Simulation summary

Task: estimate the GGA-PBEsol result for Ba2IrPtO6 (P-3m1).
Answer: ΔH_f -1.62 eV/atom

Q: What does r²SCAN+D3(BJ) give for ScSbTe3 (Cmc21, No. 36)?
A: The ΔH_f is -0.76 eV/atom.

Task: estimate the vdW-DF-cx result for HfPt3Si4 (Pm, No. 6) (remark: doubtful: it includes the strain energy of another functional's geometry).
Answer: ΔH_f -0.59 eV/atom

Task: estimate the AM05 result for Cs4RbAuO2Se (P4/mmm, No. 123).
Answer: ΔH_f -1.16 eV/atom

Q: What does MS0 give for Pd4In3Sn2Sb (P3m1, No. 156) (remark: doubtful: it includes the strain energy of another functional's geometry)?
A: The ΔH_f is -0.51 eV/atom.

Task: estimate the GGA-PBEsol result for Rb3NbSe3Te (Cmc21, No. 36) (ordered Cm structure with 40% unlike-atom pairs).
Answer: ΔH_f -0.99 eV/atom

Task: estimate the GGA-PBEsol result for Ti3RuRh2 (P4/mmm, No. 123).
Answer: ΔH_f -0.74 eV/atom

Q: What does r²SCAN give for Cu2CdGeSe3Te (Cm, No. 8)?
A: The ΔH_f is -0.36 eV/atom.

Q: What does PET-OMAD-S (machine-learned potential) give for BaTiBi2 (Cmcm, No. 63)?
A: The ΔH_f is -0.45 eV/atom.

Task: estimate the MACE-MPA-0 (machine-learned potential) result for In6NP4As (P3m1).
Answer: ΔH_f -0.11 eV/atom

Task: estimate the SOGGA result for Sr4In2C (I41/amd, No. 141) (remark: doubtful: it includes the strain energy of another functional's geometry).
Answer: ΔH_f 0.00 eV/atom

Q: What does r²SCAN give for SnPtO4 (Cmmm, No. 65)?
A: The ΔH_f is -1.22 eV/atom.

Q: What does r²SCAN give for Ti4GaC2O (P-6m2, No. 187)?
A: The ΔH_f is -1.44 eV/atom.

Task: estimate the RPA@r²SCAN result for Nb2TiSiC4 (P3m1, No. 156).
Answer: ΔH_f 0.01 eV/atom

Q: What does WC give for Ti3TaSn2 (P-3m1, No. 164) (remark: doubtful: it includes the strain energy of another functional's geometry)?
A: The ΔH_f is -0.35 eV/atom.

Q: What does GGA-PBEsol give for Al5Sb3Se3 (Pmm2, No. 25)?
A: The ΔH_f is -0.38 eV/atom.

Q: What does GAM give for Y2ScInAs4 (I-4m2, No. 119) (remark: doubtful: it includes the strain energy of another functional's geometry)?
A: The ΔH_f is -0.48 eV/atom.

Task: estimate the PET-OMat-S (machine-learned potential) result for Mn2Pd2Ni3 (C2/m, No. 12).
Answer: ΔH_f -0.06 eV/atom

Q: What does PET-OMat-S (machine-learned potential) give for Mn2AuCuN (P4/mmm, No. 123)?
A: The ΔH_f is -0.15 eV/atom.

Task: estimate the GGA-PBEsol result for Ge2BiSbS6 (Cm, No. 8).
Answer: ΔH_f -0.28 eV/atom

Task: estimate the PET-OMat-S (machine-learned potential) result for TiVPb2S8 (P-3m1, No. 164) (remark: doubtful: it includes the strain energy of another functional's geometry).
Answer: ΔH_f -0.41 eV/atom

Task: estimate the LDA result for RuCuP (F-43m, No. 216).
Answer: ΔH_f -0.28 eV/atom

Q: What does WC give for LiTiPtGa (P-43m, No. 215)?
A: The ΔH_f is -0.57 eV/atom.

Q: What does GGA-PBEsol give for LiLaRu2O6 (P4/mmm)?
A: The ΔH_f is -1.75 eV/atom.

Q: What does SevenNet-l3i5 (machine-learned potential) give for V4MoSi3 (I4/mcm, No. 140)?
A: The ΔH_f is -0.51 eV/atom.

Task: estimate the PET-OMAD-S (machine-learned potential) result for In2GaAl5N8 (Cm, No. 8).
Answer: ΔH_f -0.96 eV/atom

Q: What does SevenNet-l3i5 (machine-learned potential) give for YGaSnSi (P4/mmm, No. 123)?
A: The ΔH_f is -0.38 eV/atom.

Task: estimate the HSE result for CSi3 (P-4m2, No. 115) (remark: doubtful: it includes the strain energy of another functional's geometry).
Answer: ΔH_f 0.21 eV/atom

Q: What does HSE give for La2CoSn (Pnma, No. 62) (remark: doubtful: it includes the strain energy of another functional's geometry)?
A: The ΔH_f is -0.52 eV/atom.

Q: What does r²SCAN give for TaNbNi (Fmmm, No. 69)?
A: The ΔH_f is -0.21 eV/atom.

Task: estimate the r²SCAN+rVV10 result for Na2La2BiCl5 (I4/mmm) (remark: doubtful: it includes the strain energy of another functional's geometry).
Answer: ΔH_f -1.95 eV/atom

Q: What does r²SCAN give for Pt3CuGe6 (R-3m, No. 166)?
A: The ΔH_f is -0.24 eV/atom.